gaseous ReI4⁻ (quintet, anion of: rhenium tetraiodide) was studied in ωB97X-D3(BJ), where its Hirshfeld charge of the rhenium atom equals 0.14 e, its Hirshfeld charge on each I atom equals -0.28 e, its Hirshfeld spin on Re equals 3.26 and its Hirshfeld spin population per I atom equals 0.18.